{"compound": "Si(110) with an overlayer of SiO2 (model 2)", "system": "Si atom (bonded to 3 Si at 2.27 to 2.32 Å; 0.0 Å from the defect's centre; 2.2 Å into the Si from the interface) at a Si dangling bond (backed by three Si, a centre of the Pb family) (charge 0; spin moment 1 μB; 2.2 Å into the Si from the interface) in a stack", "method": "HSE", "remark": "one small model of the interface", "Si IAO charge (ground state) [e]": -0.01}
{"compound": "dielectric stack of HfO2 on nitrided SiO2 on the (001) surface of silicon", "system": "Si atom (bonded to 3 Si at 2.26 to 2.29 Å; 0.0 Å from the defect's centre; 1.1 Å into the Si from the Si/SiO2 interface at the channel's upper face) at a Si dangling bond (backed by three Si) (charge 0; spin moment 1 μB; 1.1 Å into the Si from the Si/SiO2 interface at the channel's upper face) in a stack", "method": "HSE", "remark": "one small model of the interface", "Si IAO charge (ground state) [e]": -0.07}
{"compound": "nitrided SiO2 on the (11-20) face of 4H-SiC", "system": "Si atom (bonded to 1 O at 1.63 Å, 1 N at 1.76 Å and 2 C at 1.86 to 1.89 Å; 1.9 Å from the defect's centre; 0.7 Å into the 4H-SiC from the interface) at a C dangling bond (backed by three Si) (charge 0; spin moment 1 μB; 0.8 Å into the 4H-SiC from the interface) in a stack", "method": "HSE", "remark": "one small model of the interface", "Si IAO charge (ground state) [e]": 1.38}